crystal, symmetry, case, functional, remark, result
C4H12CuN2O4, #14, at 1 GPa, PBEsol+U+SOC, -, max. atomic spin moment ms 0.637 μ_B; largest single-atom μ_orb (magnitude) 0.039 μ_B
I12OsS2, #12, -, HISS, doubtful: the result may have an error that comes from the set-up or the analysis, max. atomic spin moment ms 1.585 μ_B
Li2MnSe4Sn, #82, "+3% biaxial strain in the (110) plane, other dimensions held", DFT (r2SCAN), -, "max. atomic spin moment ms 4.397 μ_B; energy difference ΔE with respect to the unstrained lattice 10.93 meV/atom; average in-plane normal stress (+ tensile, − compressive) 2.184 GPa"
Br2FeI2Li, #5, -0.75% biaxial strain in the (001) plane, rSCAN, -, max. atomic spin moment ms 3.715 μ_B
GdScO3 (gadolinium scandium oxide), #194, -, DFT (PBEsol), -, max. atomic spin moment ms 6.768 μ_B
S7SeVZr3, #156, -, HSE12s, -, max. atomic spin moment ms 1.305 μ_B
Lu2VNiO6, R-3, -, hybrid DFT (HSE06), -, max. atomic spin moment ms 1.694 μ_B
Na3NiO2, #136, spins alternating (001) planes, WC, -, max. atomic spin moment ms 0.749 μ_B
C10H10FeN4O10, #2, at 4.5 GPa, mTASK, -, max. atomic spin moment ms 3.844 μ_B
Cl4MnSr, #10, -, MGGAC, -, max. atomic spin moment ms 4.605 μ_B
Li2MnSiSe4, I-42m, -, PBEsol+SOC, -, max. atomic spin moment ms 4.269 μ_B; largest single-atom μ_orb (magnitude) 0.019 μ_B
HgMn2STe4Zn2, #1, -, DFT (PBEsol), -, max. atomic spin moment ms 4.221 μ_B
CoGa2S4, I-4, spins 120° spiral, hybrid DFT (HSE06), -, max. atomic spin moment ms 2.472 μ_B
Rb2CuNiCl6, P-3m1, +1% biaxial strain in the (0001) plane, hybrid DFT (HSE06), -, max. atomic spin moment ms 1.648 μ_B
CoMgO6Sn2, #146, -, DFT (PBEsol), -, max. atomic spin moment ms 2.524 μ_B
Na2UBr6, Fm-3m, -, hybrid DFT (HSE06), -, max. atomic spin moment ms 1.951 μ_B